{"compound": "hydroxylated monoclinic HfO2(-111), with 2.3 terminal OH and 2.3 bridging OH per nm²", "system": "band of the bend of OH bonded to two Hf (the higher in wavenumber of 2 such; one mode per cell) at the reacting site before the step O-H* + SiMe3Cl → O-SiMe3* + HCl, 1.3 nm² cell", "method": "GGA-PBEsol", "remark": "not checked against measurements; rough, from few k-points", "sum of the two in-plane components of the infrared intensity per cell [km/mol]": 120}
{"compound": "amorphous form of InGaZnO4", "system": "In atom (neighbours O at 2.08, 2.12, 2.12, 2.16 and 2.39 Å; nearest metal Zn at 3.25 Å; 2.48 Å from the defect) at an O vacancy (charge +1; the missing O was bonded to 1 In, 1 Ga and 1 Zn; nearest metals Ga at 1.9 Å, Zn at 2.3 Å, In at 2.5 Å, Zn at 3.2 Å and In at 3.4 Å)", "method": "HSE06 on r2SCAN geometries", "remark": "not checked against measurements; a learned potential made the glass; it may ionize in a larger cell; this method's Ga and In couplings were 30 to 70% too small in two measured radicals; the isotropic part lacks core polarization; this form is never the stable one in HSE06", "isotropic hyperfine parameter a for In-115 [MHz]": 256, "¹¹⁵In hyperfine coupling tensor principal component (smallest in magnitude) [MHz]": 250, "A_mid(¹¹⁵In) (hyperfine principal value of intermediate magnitude) [MHz]": 250, "largest-magnitude principal value of the ¹¹⁵In hyperfine tensor [MHz]": 268}
{"compound": "gas-phase dissociative electron attachment e⁻ + ZrCpCl2 → ZrCl2 + Cp⁻", "method": "B2GP-PLYP-D3(BJ)//ωB97X-D3(BJ)", "remark": "not checked against measurements", "thermochemical onset at 0 K [eV]": 3.10}
{"compound": "F at the coincidence interface of Ir(111) with β-Si3N4(0001)", "system": "one solute atom per 1.60 nm², matched at 25:3 surface cells, rotated by 30°, Si3N4 strained by 3.2% and 3.2%", "method": "r2SCAN meta-GGA", "remark": "this method missed its lab check; an idealized interface, with no sites tried inside the Si3N4; may not be fully relaxed", "solute-induced change in the work of separation per solute atom in the Rice-Wang model, solute on the Ir side after fracture (negative = embrittling) [eV]": -0.14, "W_sep(segregated) − W_sep(clean), solute on the Ir free surface [J/m^2]": -0.01}
{"compound": "amorphous InGaZnO_x (In/Ga/Zn molar ratio 1/1/4)", "system": "Zn atom (bonded to 4 O; 3.22 Å from the defect) at an O vacancy holding two H (charge 0; as two H on metals; the missing O was bonded to 4 Zn; nearest metals Zn at 1.9 Å, Zn at 2.0 Å, Zn at 2.1 Å, Zn at 2.1 Å and Zn at 3.7 Å)", "method": "r2SCAN meta-GGA", "remark": "not checked against measurements; a learned potential made the glass; includes a lasting rearrangement of the glass; with the core hole its sign may differ", "ΔE_B(Zn 1s, initial state) with respect to the pristine-film Zn average [eV]": 0.46, "change in the atom's initial-state Zn 1s binding energy on introducing the defect [eV]": 0.10}
{"compound": "lithium niobate", "space_group": "R3c", "system": "LiNbO3-type phase, under pure shear stress on (11-20) along [1-100]", "method": "r2SCAN meta-GGA", "remark": "on a k-mesh that may miss the band edges", "theoretical band-gap energy under 15.8% shear deformation [eV]": 3.60, "theoretical band-gap energy under 17.5% shear deformation [eV]": 3.56, "theoretical band-gap energy under 19.2% shear deformation [eV]": 3.51, "theoretical band-gap energy under 21% shear deformation [eV]": 3.42}
{"compound": "amorphous InGaZnO_x (In/Ga/Zn molar ratio 2/1/1)", "system": "O atom (bonded to 2 In and 2 Zn; 2.84 Å from the defect) at interstitial H (charge -1; as H on metal; nearest metals Zn at 1.7 Å, In at 1.9 Å, In at 2.6 Å, Zn at 2.7 Å and In at 3.0 Å)", "method": "r2SCAN meta-GGA", "remark": "not checked against measurements; a learned potential made the glass; usually not the lowest form at this charge; without the cell's charged background, about 0.2 eV higher per unit of positive charge; with the core hole its sign may differ", "ΔE_B(O 1s, initial state) with respect to the pristine-film O average [eV]": -0.02, "change in the atom's initial-state O 1s binding energy on introducing the defect [eV]": -0.11}
{"compound": "Ru(0001) surface with a monolayer of hydrogen adsorbed at fcc hollow sites", "system": "C atom (in C9H24NO3Si, which has no bond to the surface; bonded to 2 H, C and Si) of reacted (3-aminopropyl)triethoxysilane (turned into C9H24NO3Si (with H from the slab, with no bond to the surface)), 0.63 nm⁻² coverage", "method": "r2SCAN ΔSCF on r2SCAN+rVV10 geometries", "remark": "not checked against measurements; other products may be lower", "initial-state part of the C 1s shift (relative to C bonded to 2 H, C and Si in gaseous APTES, after adding the adsorbate-free surface's work function) [eV]": 1.87}
{"compound": "S at the Σ9 (221)[1-10] symmetric tilt grain boundary in fcc Rh", "system": "substituting for Rh on the boundary plane, one solute atom per 0.87 nm²", "method": "r2SCAN meta-GGA", "remark": "this method missed its lab check", "segregation energy relative to a substitutional site in bulk Rh (negative = favorable segregation) [eV]": -1.33}
{"compound": "clean W(110) surface", "system": "MoO2Cl2 adsorbed on a full inhibitor layer of 3-hexyne (bound by hexyne → C6H9* + ½ H2; 3.4 per nm²), less one molecule per cell,, A = 1.48 nm² per cell", "method": "optB88-vdW//r2SCAN+rVV10", "remark": "not checked against measurements", "non-dissociative adsorption energy (negative if bound) [eV]": -4.31}
{"compound": "methyl-terminated amorphous SiO2 with residual OH (2.8 Si-CH3 and 1.4 OH per nm²), a model of SiOCH", "system": "reaction O-H* + GeCl4 → O-GeCl3* + HCl, A = 1.45 nm² per cell", "method": "r2SCAN+rVV10", "remark": "one patch of a glass that a learned potential made; the slab may have a lower form", "H–Cl separation at the saddle point for the bond that forms [angstrom]": 1.66, "Ge–O separation at the saddle point for the bond that forms [angstrom]": 1.87, "O–H separation at the saddle point for the bond that breaks [angstrom]": 1.11, "Ge–Cl separation at the saddle point for the bond that breaks [angstrom]": 2.66, "lower bound on the imaginary frequency of the transition state [cm^-1]": 203, "ZPE contribution to the energy of the transition state measured from the separated reactants [eV]": -0.06}
{"compound": "iron", "space_group": "Im-3m", "system": "cleavage along the (100) plane, interlayer spacing 1.39 Å at the cleavage plane", "method": "GGA-PBEsol", "decohesion stress at 1.4 Å opening without atomic relaxation [GPa]": 20.5, "decohesion stress at 1.9 Å opening without atomic relaxation [GPa]": 12.6, "decohesion stress at 2.6 Å opening without atomic relaxation [GPa]": 5.92, "decohesion stress at 3.6 Å opening without atomic relaxation [GPa]": 1.59}
{"compound": "anti-aligned bilayer SnS2 under interlayer sliding (initial stacking AbC AcB, final stacking AbC BaC)", "system": "under -4% biaxial strain, stacking listed bottom to top, anions in uppercase", "method": "optB86b-vdW", "remark": "the same calculation in r2SCAN+rVV10 missed its lab check; sensitive to the choice of valence shells", "width of a shear domain wall in the Frenkel–Kontorova model [nm]": 4.11}
{"compound": "aqueous [Ru(NH3)(OH)4(H2O)]", "system": "octahedral, triplet", "method": "B3LYP-D4/C-PCM with no outer waters", "d(Ru–NH3) [angstrom]": 2.139, "shortest Ru–OH bond length [angstrom]": 1.935, "largest Ru–O(hydroxido) bond distance [angstrom]": 1.971, "Ru–OH₂ distance [angstrom]": 2.170}
{"compound": "hydrogen-terminated Si(110) surface", "system": "reaction GaCH3(g) + H* → GaH(CH3)* (insertion in a surface bond) at a surface Si atom, in-plane supercell area of 1.25 nm²", "method": "r2SCAN+rVV10", "remark": "not checked against measurements", "ΔE_ads of the pre-reaction complex (negative when bound) [eV]": -0.34, "product energy relative to the isolated reactants [eV]": -1.36}
{"compound": "hydroxylated monoclinic ZrO2(-111), with 4.5 bridging OH per nm²", "system": "surface Zr atom (bonded to 6 O, and to O of the adsorbate; 1.8 Å below the adsorbate-free surface's top heavy atom) beside reacted MeSO3H (split into CH3O3S (on Zr) and H (on O)), coverage 0.75 per nm²", "method": "r2SCAN+rVV10", "remark": "other products may be lower", "shortest Zr–O bond [angstrom]": 2.05, "longest Zr–O bond length [angstrom]": 2.20, "interatomic distance of the Zr-O bond (substrate to adsorbate) [angstrom]": 2.31}
{"compound": "gas-phase dissociative ionization e⁻ + GaEt3 → GaEt2⁺ + C2H5 + 2 e⁻", "method": "r2SCAN-D4//ωB97X-D3(BJ)", "remark": "not checked against measurements", "thermochemical onset at 0 K [eV]": 8.56}
{"compound": "asymmetric Σ3 (552)/(112) grain boundary with a [1-10] tilt axis in bcc Nb", "method": "r2SCAN meta-GGA", "remark": "this method missed its lab check", "γ_GB [J/m^2]": 1.241, "excess volume per unit area [angstrom]": 0.13}
{"compound": "the gas-phase dissociative ionization e⁻ + CH2SH → H2CS + H⁺ + 2 e⁻", "system": "parent molecule: sulfanylmethyl radical", "method": "B2GP-PLYP-D3(BJ)//ωB97X-D3(BJ)", "remark": "not checked against measurements", "thermochemical onset at 0 K [eV]": 15.39}
{"compound": "Zn–Ru pair (neutral atoms, isolated)", "system": "lowest electronic state found, classical scattering, repulsive part of the potential, vs. center-of-mass energy", "method": "scalar-relativistic MP2", "remark": "not checked against measurements", "momentum-transport cross section for collisions at 100 eV [Å²]": 4.08, "momentum-transport cross section for collisions at 300 eV [Å²]": 2.57, "momentum-transport cross section for collisions at 1000 eV [Å²]": 1.42, "momentum-transport cross section for collisions at 3000 eV [Å²]": 0.779}
{"compound": "amorphous InZnO_x (In/Zn = 2/1)", "system": "In atom (bonded to 5 O; 3.74 Å from the defect) at an O vacancy holding two H (charge 0; as two H on metals; the missing O was bonded to 2 In and 2 Zn; nearest metals In at 2.1 Å, Zn at 2.2 Å, Zn at 2.3 Å, In at 2.3 Å and Zn at 3.3 Å)", "method": "LAK on r2SCAN geometries", "remark": "such values missed their lab check, which had only other elements; a learned potential made the glass", "C_Q(¹¹⁵In) [MHz]": 201}
{"compound": "amorphous HfAl2O5 network", "system": "reaction Al-O + NH3 → Al-NH2 + H-O of one molecule with one Al-O bond, at one 1.83 Å bond picked for a low transition state and for a low product, with the attacked Al bonded to 4 O, and the leaving O to 2 Al and 1 Hf at angles of 109° and 132° to the bond", "method": "r2SCAN+rVV10", "remark": "barely checked against measurements; a learned potential made the glass; other bonds change too; probably about 0.2 eV too low, to judge by coupled cluster on molecules; the search is unsure in glasses with a metal", "energy of the transition state with respect to the separated reactants (free molecule and glass) [eV]": 1.25}
{"compound": "zinc-blende GaP", "space_group": "F-43m", "system": "vacancy of P, charge -2, spin 1/2, about C2 symmetry, nucleus: P with 4 Ga at 2.34 to 2.39 Å, 4.49 Å from the atom with the most spin, mean of 2 alike", "method": "HSE06 hybrid DFT", "remark": "this charge is never the stable one; the isotropic part lacks core polarization", "³¹P HFC A_xx (principal value of smallest magnitude) [MHz]": 58.4, "³¹P principal hyperfine coupling constant (intermediate in magnitude) [MHz]": 59.6, "largest-magnitude principal value of the ³¹P hyperfine tensor [MHz]": 82.3}
{"compound": "Cu3Al", "space_group": "Pmmn", "system": "stoichiometric crystal, with the a axis shorter than b", "method": "r2SCAN + transition-state theory with r2SCAN vibrations", "remark": "this method missed its lab check on diffusion in compounds; leaves out a mechanism that could be faster; a lower path may exist", "Arrhenius activation energy of the c-axis mass-transport diffusion coefficient of Cu (not the tracer coefficient) at 300 °C [eV]": 1.95, "log10 of the mass-transport (non-tracer) diffusion coefficient of Cu along the c axis in cm²/s at 100 °C": -27.6, "log10 of the mass-transport (non-tracer) diffusion coefficient of Cu along the c axis in cm²/s at 300 °C": -18.4, "log10 of the mass-transport (non-tracer) diffusion coefficient of Cu along the c axis in cm²/s at 400 °C": -15.9, "D_0 of Cu for net transport (not tracer), ∥ c [cm²/s]": 0.05, "activation volume ΔV* of the net-transport diffusion coefficient of Cu along c (not the tracer coefficient) [atomic volumes]": 0.87}